Within TASK, CsYHgSe3 (Cmcm, orthorhombic) ((001) biaxial strain, ε = +2%) is found to have a m_e* of 0.40 m₀.
Within GFN1-xTB (tight binding), ordered W0.75Mo0.25S2 (P-6m2, hexagonal) (remark: doubtful: it relaxed to a cell whose proportions differ from the given one's by over 8%) is found to have a m_e* of 0.89 m₀.
Within DFT (PBEsol), TaNbO5 (I4mm, tetragonal) is found to have a m_e* of 0.39 m₀.
ordered Ga0.25Al0.75N (Pm, monoclinic) was studied in DFT (PBE), where its m_e* equals 0.27 m₀.
ordered ZnS0.5Te0.5 (P-4m2, tetragonal) ((110) biaxial strain, ε = -2.25%) was studied in DFT-LDA, where its m_e* equals 0.10 m₀.
InAl2GaO6 (R3, rhombohedral) (+3% biaxial strain in (0001), no Poisson relaxation) was studied in BLYP+D3(BJ), where its m_e* equals 0.28 m₀.
gold monochloride (P63mc, hexagonal) was studied in r2SCAN meta-GGA, where its m_e* equals 0.21 m₀.
Within r2SCAN meta-GGA, YGaO3 (R-3, rhombohedral) (R-3-type order, 43% pairs of dissimilar atoms) is found to have a m_e* of 0.39 m₀.